Calculations on a Zn atom (bonded to 4 O at 1.93 to 2.04 Å) (the lower in coupling of 2 such) in a-InZnO (In:Zn = 1:3) (defect-free, melt-quenched sample 4) with r2SCAN (remark: such values missed their lab check; a learned potential made the glass) yield a ⁶⁷Zn NMR quadrupolar coupling parameter C_Q of 19.2 MHz and an EFG asymmetry parameter η of 0.77.

With BEEF-vdW on rescaled rev-vdW-DF2 geometries, we obtain for outward N diffusion at RuAl(100) (Al-terminated) (from the preferred subsurface site in the top 2.15 Å to the preferred adsorption site, at 1.4 N atoms per nm²) (remark: not checked against measurements) an E<sub>a</sub> (overall, without ZPE) of 0.84 eV.

With r2SCAN, we obtain for H_i in a-In-Zn-O (In:Zn = 5:1) (174-atom model no. 2) (remark: a learned potential made the glass; the activation energy is too high, to judge by measurements) a long-range E<sub>m</sub> from the lowest-energy site in the +1 charge state of 1.13 eV.

Calculations on orthorhombic LaRh<sub>3</sub>Si<sub>2</sub> [No. 74] (geometry optimized at the r²SCAN level, axis convention c < a < b) with r2SCAN + spin-orbit coupling yield a resistivity–mean free path product for transport along a, constant-λ approximation of 27.3 ×10⁻¹⁶ Ω m², a product of bulk resistivity and electron mean free path for current along b, with constant mean free path of 44.9 ×10⁻¹⁶ Ω m², a (ρ₀λ)_c, constant mean free path of 59.6 ×10⁻¹⁶ Ω m² and a ρ×λ figure of merit (constant mean free path, from the isotropic average of the conductivity tensor) of 39.6 ×10⁻¹⁶ Ω m².

With one-shot HSE06 on r2SCAN+rVV10 orbitals and geometries, we obtain for a free-standing (100) film of 8 cation layers cut from polar orthorhombic (Pca21) HfO2 (polar axis c, bare) (remark: not checked against measurements; the k-mesh can miss a band edge) an electron affinity E<sub>vac</sub> − E<sub>C</sub> (bulk E<sub>C</sub>, avg. of both faces) of 2.55 eV.

With rev-vdW-DF2, we obtain for *CHCHO → *CHCO + *H over Mo(111) (remark: this method missed its lab check) a barrier height from the adsorbed reactant to the transition state of 0.45 eV.

With r2SCAN ΔSCF on HSE06 geometries, we obtain for an O atom (bonded to 2 Si at 1.60 to 1.68 Å with an angle of 146°; 3.0 Å from the defect's centre; 1.0 Å into the amorphous SiO2 from the Si/SiO2 interface at the channel's upper face) at a Si dangling bond (backed by three Si) (charge -1; 0.4 Å into the Si from the Si/SiO2 interface at the channel's upper face) in a stack of HfO2/SiO2 on Si(001) (model 2) (remark: atoms' shifts narrowly missed their lab check; one small model of the interface) an O 1s XPS peak shift on the binding-energy scale, measured from the mean position inside the defect-free amorphous SiO<sub>2</sub> covering the top of the channel of -1.44 eV.

Calculations on Au on Zn's site in Zn2SnO4 [P4122] (on the 4c site with 4 O neighbours at a mean 1.99 Å) with r2SCAN yield a d<sub>min</sub>(Au–O), q = -1 of 2.00 Å and an off-center displacement of Au (charge state -1) of 0.74 Å.

Calculations on the aqueous cleavage of the Si-O bond of Si(OH)2-O in the ring Si(OH)2O(Si(OH)2O)3 (a cluster model of SiO2) by HF (extra explicit waters: 3, etchant: 1 M, mechanism: associative) with PBE0-D3(BJ)/SMD//B3LYP-D4 (remark: this method missed its lab check) yield a ΔG of the reactant complex vs. separated reactants (25 °C) of -1.2 kJ/mol, a ΔG at 25 °C from the separated reactants to the first transition state (Si–F bond formation with hydrogen transfer) of 54.0 kJ/mol, a Gibbs free energy of the first intermediate (adduct) relative to the separated reactants at 25 °C of 16.3 kJ/mol, a free energy of intermediate 2 (an adduct) with respect to the isolated reactants at 25 °C of 32.9 kJ/mol, a free energy of adduct intermediate IM3 with respect to the isolated reactants at 25 °C of 30.1 kJ/mol and a Gibbs free energy of the fourth transition state (Si-O bond cleavage) relative to the separated reactants at 25 °C of 33.8 kJ/mol.

Calculations on the product complex of the gas-phase abstraction Rh(acac)(cod) + OH → Rh(cyclo[CH2CH2CHCHCH2CHCHCH])(acac) + H2O (doublet; acac: acetylacetonate, cod: 1,5-cyclooctadiene) with ωB97X-D3(BJ) yield a length of the C–H bond that is cleaved in the reaction of 3.10 Å, a MBO of the C–H bond that breaks in the reaction of 0.00, an O–H distance (bond formed in the reaction) of 0.98 Å and a Mayer bond order (MBO) of the O–H bond created during the reaction of 0.99.

With r2SCAN+rVV10, we obtain for CF<sub>4</sub> on Ru(0001) with every fcc hollow filled by H (molecular adsorption, coverage 0.99 nm⁻²) a surface preparation energy (distortion to the adsorption geometry) of 0.00 eV, an adsorbate contribution to the deformation energy of 0.00 eV, an interaction energy of the deformed adsorbate and surface of -0.22 eV, an adsorption energy contribution from nonlocal vdW correlation of -0.18 eV, a change in zero-point energy upon adsorption of 0.01 eV and a highest adsorbate harmonic frequency of 1242 cm⁻¹.

Calculations on the reaction Ru(tmm)(CO)3 → Ru(tmm)(CO)2* + CO (Ru(tmm)(CO)3 = tricarbonyl(trimethylenemethane)ruthenium) at a full inhibitor layer of HCOOH (bound by HCOOH + NH2* → CHO2* + NH3; 4.3 per nm²), less one molecule per cell, on amorphous Si<sub>3</sub>N<sub>4</sub> with surface densities of 4.3 NH<sub>2</sub> and 4.3 NH per nm² (lateral cell area: 1.16 nm²) with r2SCAN+rVV10 (remark: not checked against measurements; its edge-sharing tetrahedra may be unusually reactive; one patch of a glass that a learned potential made; the separated products may be too high; the slab has a lower form) yield a reaction energy from the separated reactants to the separated products of 0.87 eV.